DFT results

1. monoclinic Ga2O3, Zn–Fe complex (ZnGa–FeGa), charge +1, spin 3/2, on the Ga site with 4 O at a mean 1.84 Å and the Ga site with 6 O at a mean 2.00 Å, about C1 symmetry, nucleus: Zn with 4 O at 1.88 to 2.07 Å, part of the defect, 3.43 Å from the atom with the most spin: PBEsol on HSE06 geometries (remark: the ground state is unsure) CQ(⁶⁷Zn) 31.9 MHz, Voronoi atomic spin population ρ 0.024 electrons
2. a shorted capacitor of wurtzite Al0.67Sc0.33N (0001) on Mo(110) and under Ti-ended TiN(111), 8 cation planes thick, ordered alloy with zigzag chains of the rarer cation, bcc Mo and rock-salt TiN strained to fit the film, abrupt single-domain model, polarized away from the top interface, planes counted from the interface that the polarization points away from: r2SCAN+rVV10 (remark: not checked against measurements; the top electrode is strained by up to 5.6%) electronic density of states D(EF) in cation layer 1 0.059 per eV per cation, electronic density of states D(EF) in cation layer 2 0.0069 per eV per cation, electronic density of states D(EF) in cation layer 3 0.00079 per eV per cation, electronic density of states D(EF) in cation layer 4 0.00011 per eV per cation, electronic density of states D(EF) in cation layer 5 0.00028 per eV per cation, electronic density of states D(EF) in cation layer 6 0.0013 per eV per cation
3. additional C atom in a-Ti47N33O20, mean across simulation boxes, uncorrected for zero-point motion: DFT-r2SCAN (remark: not checked against measurements; a site's energy may be too low, if the glass itself settled; a most stable site has a host atom moved to another place, and a lower one may have been missed; a learned potential made the glass) E_sol per atom at the most stable site, diamond reference -1.21 eV
4. decomposition of surface-bound HCHO to surface-bound HCO and H on Mo(110) with 2.9 coadsorbed (CH3)3CN per nm², slab area 1.75 × 10⁻¹⁴ cm² per cell: rev-vdW-DF2 (remark: this method missed its lab check on clean surfaces' barriers; the clean surface's cell may differ in width) change in transition-state energy from the clean surface, with both energies relative to the gas 0.18 eV
5. amorphous In-Ga-Zn-O (In:Ga:Zn = 1:4:1), O atom (bonded to 1 In, 1 Ga and 1 Zn; 3.42 Å from the defect) at an O vacancy (charge +2; the missing O was bonded to 1 In, 1 Ga and 1 Zn; nearest metals Ga at 2.0 Å, Zn at 2.3 Å, In at 2.8 Å, Ga at 3.1 Å and Zn at 3.1 Å): LAK on r2SCAN geometries (remark: such values missed their lab check; a learned potential made the glass; includes a lasting rearrangement of the glass) C_Q(¹⁷O) 5.52 MHz
6. GaAs, Au-on-Ga substitution (AuGa), charge +1, spin 3/2, about C3v symmetry, nucleus: Ga with 4 As at 2.45 to 2.46 Å, 4.03 Å from the atom with the most spin, mean of 6 alike: PBEsol on HSE06 geometries (remark: the ground state is unsure; not a gapped ground state in this method; the isotropic part lacks core polarization) A_iso(⁶⁹Ga) -2.87 MHz, ⁶⁹Ga anisotropic hyperfine parameter b (A∥ = a + 2b) 1.57 MHz
7. OH-terminated α-Al2O3(0001) with 15.3 bridging OH nm⁻², gain peak (mostly the scissor of CH2 bonded to C and Zn) in the infrared difference spectrum (after less before, reacting groups only, field normal to the surface, 20 cm-1 line width) of the step O-SiMe3* + ZnEt2 → O-ZnEt* + SiMe3Et (earlier: SiMe3(NMe2) binds at O-H and loses NMe2 as HNMe2), computational cell 1.4 nm² in area: r2SCAN+rVV10 (remark: such values missed their lab check in r2SCAN+rVV10; the product may have lower forms) ω_harm 1447 cm⁻¹
8. HfO2/SiO2 (La-doped) on Si(001), Si dangling bond (backed by two Si and one O) with B in place of the Si (charge 0; 1.0 Å into the Si from the Si/SiO2 interface at the channel's lower face; nearest its centre are B at 0.0 Å, O at 1.4 Å and Si at 2.1 Å) in a stack: PBEsol on HSE06 geometries (remark: atoms' shifts narrowly missed their lab check; one small model of the interface) defect-induced O 1s core-level binding-energy shift without final-state effects, for an individual atom 1.4 Å from the defect centre 0.53 eV, average initial-state Si 2p BE shift due to the defect for 2 atoms 2.1 Å from its center -0.05 eV, defect-induced Si 2p core-level binding-energy shift without final-state effects, for an individual atom 2.8 Å from the defect centre 0.24 eV, defect-induced Si 2p core-level binding-energy shift without final-state effects, for an individual atom 3.1 Å from the defect centre 0.04 eV, defect-induced Si 2p core-level binding-energy shift without final-state effects, for an individual atom 3.3 Å from the defect centre 0.01 eV, change in Si 2p binding energy on introducing the defect (initial-state model, single atom, lower in value of 2 kinds of site 3.7 Å from the defect centre) -0.02 eV